Computed values

With PBEsol, we obtain for Ca₂AgN (space group Cmcm) a volume of 19.6 Å³/atom.